DFT results

With LDA, we obtain for trigonal SnReSSe3 (P3m1) (-1% biaxial strain in the (0001) plane) a DOS within ~0.2 eV of E_F of 0.608 states/eV per atom. With GGA-PBE, we obtain for tetragonal diiron arsenide (P4/nmm) (spins ferromagnetic) a DOS within ~0.2 eV of E_F of 0.979 states/eV per atom, a spin polarisation of the electronic states near the Fermi level of -73.87 % and a max. atomic spin moment m_s of 2.187 Bohr magnetons. Measurements on Fe2As (Cu2Sb type, P4/nmm) find an ordered moment of 2.05 μB (for Fe, M(II) site). With GGA-PBEsol, we obtain for tetragonal V2Se5 (I4/mmm) a DOS within ~0.2 eV of E_F of 0.743 states/eV per atom. Calculations on tetragonal ordered Ta0.5Nb0.5C (P4/mmm) with r²SCAN (remark: doubtful) yield a DOS within ~0.2 eV of E_F of 0.329 states/eV per atom. Calculations on orthorhombic FeNiB2 (Amm2) (+1.5% shear strain between [001] and [010]) with vdW-DF2 yield a DOS within ~0.2 eV of E_F of 0.374 states/eV per atom, a mean magnitude of the group velocity on the Fermi surface of 3.576 10⁵ m/s, a spin polarisation of the electronic states near the Fermi level of 12.59 % and a max. atomic spin moment m_s of 1.185 Bohr magnetons. Calculations on monoclinic Ag3Cu3Sn2 (Pm) (-1.5% biaxial strain in the (001) plane) with GGA-PBEsol yield a DOS within ~0.2 eV of E_F of 0.280 states/eV per atom and an avg. in-plane stress (+ = tension) of -2.357 GPa. With r²SCAN, we obtain for tetragonal Fe2Ni3 (I4/mmm) a DOS within ~0.2 eV of E_F of 0.627 states/eV per atom, a spin polarisation of the electronic states near the Fermi level of -57.71 % and a max. atomic spin moment m_s of 2.930 Bohr magnetons. With RPBE, we obtain for orthorhombic PbGeSi (Imma) (on the lattice of SnGeSi) a DOS within ~0.2 eV of E_F of 0.173 states/eV per atom. Calculations on tetragonal Sr2TaSnO6 (P4/mmm) (at 10 GPa) with revPBE+SOC yield a DOS within ~0.2 eV of E_F of 0.238 states/eV per atom. Calculations on monoclinic AuAg3Sn4 (P2/m) with GGA-PBEsol yield a DOS within ~0.2 eV of E_F of 0.358 states/eV per atom. Calculations on B2 NiSi (Pm-3m) with r²SCAN yield a DOS within ~0.2 eV of E_F of 0.280 states/eV per atom and a mean magnitude of the group velocity on the Fermi surface of 6.987 10⁵ m/s. Calculations on tetragonal Y2PCl3 (P4/mmm) with LDA yield a DOS within ~0.2 eV of E_F of 0.252 states/eV per atom.